Calculated properties

| Compound | Symmetry | System | Functional | ΔE_sub [eV] |
|---|---|---|---|---|
| ordered InP0.75Sb0.25 | P1 | aluminum substituting for indium (site 1 of 8), 1 in 16 | SevenNet-l3i5 (machine-learned potential) | -0.65 |